Within BLYP, Ti4Fe2Ir4Pd2ZnGa3 (space group Fmm2, No. 42) is found to have a magnetic moment per atom of 0.06 μB/atom.
The (11-20) surface of LuCuSi (lutetium copper silicide) (space group P63/mmc, No. 194) (8.1 Å thin film) was studied in PBEsol (remark: doubtful), where its density of electronic states g(E) within roughly 0.2 eV on either side of the Fermi level equals 0.415 states/eV per atom.
The (11-20) surface of RhNiSi4 (rhodium nickel silicide) (space group R-3m, No. 166) (7.8 Å thin film) was studied in HSE06, where its WF equals 5.06 eV.
Within r2SCAN, intermetallic W8Ru6CoNi (space group Cmmm, No. 65) is found to have an average volume per atom of 14.4 Å^3/atom.
Within mBEEF, the (11-20) surface of RbTmO2 (space group R-3m) (3.4 Å film) is found to have a largest on-site spin moment of 1.824 μ_B.
Within HSE06, the (110) surface of MgCuP (space group F-43m) (10.2 Å film) is found to have a CBM depth below vacuum of 3.13 eV.
Within PBEsol, the (100) surface of Cu2SnS3 (dicopper tin trisulfide) (space group Cmc21, No. 36) (11.4 Å thin film) is found to have a γ_surf of 0.30 J/m².
The (001) surface of Rb2SrSnTe4 (rubidium strontium tin telluride) (space group I-42m, No. 121) (11.9 Å thin film) was studied in r2SCAN, where its VBM depth below vacuum equals 5.25 eV.
Within optB88-vdW, an As_Se center in TaMoS3Se (space group R3m, No. 160) (sublattice concentration 1/4) is found to have a substitutional energy of 1.45 eV.
Within HSE06, a neutral V_Al center (next to 6 Al, 3 Mo and 3 Nb) in Nb2MoAlC2 (niobium molybdenum aluminum carbide) (space group P3m1, No. 156) (48-atom supercell, referenced to the pure elements) (remark: doubtful: it includes the strain energy of another functional's geometry) is found to have an E_form of 2.23 eV.
Within r2SCAN+D3(BJ), Te substituting for As in Rb2NaAs (space group P63/mmc) (1 in 8) is found to have a substitutional energy of -1.08 eV.
The (110) surface of TiRuIrAl (space group F-43m) (6.4 Å film) was studied in r2SCAN, where its calculated electronic band gap equals 0.00 eV.
The (10-10) surface of Ca2MgS3 (calcium magnesium sulfide) (space group P-3m1, No. 164) (10.1 Å thin film) was studied in MS0, where its calculated minimum direct band gap equals 2.473 eV.
The (100) surface of Na2CdTiO4 (space group I-4) (10.2 Å film) was studied in MACE-MPA-0 (machine-learned potential), where its γ_surf equals 0.87 J/m².
Sb substituting for S (next to 3 Ta) in HfTaS2Te2 (space group P3m1) (1 in 8) was studied in r2SCAN+D3(BJ), where its density of electronic states g(E) within roughly 0.4 eV on either side of the Fermi level equals 0.398 states/eV per atom.
The (001) surface of SnZnO2 (tin zinc oxide) (space group P-1, No. 2) (4.4 Å thin film) was studied in HISS, where its VBM depth below vacuum equals 6.15 eV.
Within v2-sregTM, a film, in (001) orientation, of Sc4TiSb5 (scandium titanium antimonide) (t_film ≈ 14 Å, surface ∥ parent {100}_cubic, outermost Sc → Zr) is found to have a WF of 3.93 eV.
intermetallic Fe5PtPd3Ni (space group P4mm, No. 99) was studied in HSE06, where its calculated electronic band gap equals 0.00 eV.
The (110) surface of intermetallic PtPdCu2 (space group Fm-3m, No. 225) (8.4 Å thin film) was studied in LDA (remark: doubtful: it includes the strain energy of another functional's geometry), where its γ_surf equals 2.02 J/m².
Within PBEsol, a Bi_Si center (site 3 of 3) in Fe11Si5 (iron silicide) (space group Pm-3m, No. 221) (10% Bi-doped) is found to have a unit-cell parameter a of 5.572 Å, an average distance from the dopant site to its 8 nearest neighbors of 2.514 Å and a lattice volume change on a per-atom basis of 3.851 %.
Within r2SCAN, the (100) surface of SrIr2Si2 (strontium iridium silicide) (space group I4/mmm, No. 139) (8.2 Å thin film) is found to have a γ_surf of 1.64 J/m².
A neutral V_Br center (next to 1 I) in KIBr6 (space group P-1, No. 2) (24-atom supercell, referenced to the pure elements) was studied in PBEsol, where its E_form equals 1.07 eV.
Within PBEsol, the (010) surface of In2MnZr2Se6 (indium manganese zirconium selenide) (space group C2/m, No. 12) (11.3 Å thin film) is found to have a VBM depth below vacuum of 4.88 eV.
Within r2SCAN, the (10-11) surface of intermetallic YTi6Sn4 (space group R-3m, No. 166) (9.6 Å thin film) is found to have a mean nearest-neighbour (NN) spacing of 2.803 Å, a distance between the top and bottom atomic planes of the slab of 8.033 Å and a shortest interatomic distance of 2.745 Å.
Within PBEsol, a neutral Zr vacancy (11-fold site) in Zr6ZnSb2 (space group P31m) (27-atom cell) is found to have a density of electronic states g(E) within roughly 0.4 eV on either side of the Fermi level of 0.904 states/eV per atom.
Within r2SCAN, the (11-20) surface of K6AsBi (space group P-6m2, No. 187) (8.9 Å thin film) is found to have a mean nearest-neighbour (NN) spacing of 3.383 Å, a distance between the top and bottom atomic planes of the slab of 6.500 Å and a shortest interatomic distance of 3.261 Å.
CaScInO4 (calcium scandium indium oxide) (space group Cmc21, No. 36) was studied in r2SCAN, where its heat of formation equals -2.95 eV/atom.
Within r2SCAN, a La_In center in bcc indium (sublattice concentration 1/32) (remark: doubtful) is found to have a density of electronic states g(E) within roughly 0.4 eV on either side of the Fermi level of 0.519 states/eV per atom.
Within HSE06, MgZn3SeTe3 (space group Cm, No. 8) is found to have a calculated minimum direct band gap of 1.915 eV and a harmonic average of the effective mass of holes over crystal directions of 0.315 mₑ.
Within LDA, the (110) surface of intermetallic Sc5Ag4Al (space group P4/mmm, No. 123) (4.8 Å thin film) is found to have a WF of 3.88 eV.
Within LDA, a Sb_Zn center (site 1 of 2) in Sn3ZnO4 (tin zinc oxide) (space group Amm2, No. 38) (sublattice concentration 1/4) (remark: doubtful: it includes the strain energy of another functional's geometry) is found to have a substitutional energy of 0.62 eV.
Sr2ZnNP (space group P21/m, No. 11) was studied in PBEsol, where its average volume per atom equals 21.2 Å^3/atom.